{"formula": "B-tantalum pentoxide", "case": "Mg_{Ta} defect", "xc": "r2SCAN meta-GGA", "remark": "this charge state isn't settled", "local magnetic moment on the Mg atom in charge state 0, within its PAW sphere [μB]": 0.00}
{"formula": "anatase titanium dioxide", "case": "Mg_{Ti} defect", "xc": "r2SCAN meta-GGA", "remark": "this charge state isn't settled", "local magnetic moment on the Mg atom in charge state +1, within its PAW sphere [μB]": 0.00}